Calculated properties

## Hg4SeTe3 (P3m1), on the lattice of Cd4SeTe3
HSE06+D3(BJ) results
computed E_g: 0.0 eV

## tetragonal PbTiSr2O6 (P4/mmm)
GGA-PBE results
G_H: 79.06 GPa
aggregate Young's modulus Y (VRH): 196.2 GPa
c11: 247.2 GPa
c12: 66.69 GPa
c13: 64.33 GPa

## Al2PAs (Cc)
GGA-PBE results
remark: doubtful: it includes the strain energy of another functional's geometry
formation energy: -0.6 eV atom⁻¹

## SbI2, isolated sheet
DFT-LDA results
formation energy: -0.2 eV atom⁻¹

## orthorhombic Al2FeLa3O9 (Cmmm), under biaxial strain of +3% in the (001) plane
MACE-MPA-0 (machine-learned potential) results
volume: 12 Å³/atom

## orthorhombic C3Hf3N8 (Imm2)
DFT-LDA results
remark: doubtful: it includes the strain energy of another functional's geometry
formation energy: -0.4 eV atom⁻¹

## Ge3Si5 (Cm), -1.5% uniaxial strain along [100]
GGA-PBEsol results
hole effective mass (harmonic mean over directions): 0.166 m_0
energy relative to the unstrained structure: 2.400 meV per atom
longitudinal stress in uniaxial tension (+) or compression (−): -2.449 GPa

## cubic AuTi3C (Pm-3m)
MACE-MPA-0 (machine-learned potential) results
aggregate compressional wave velocity V_P: 5.795 km/s
polycrystalline transverse sound velocity: 2.995 km/s
Debye temperature from elastic constants: 410.9 K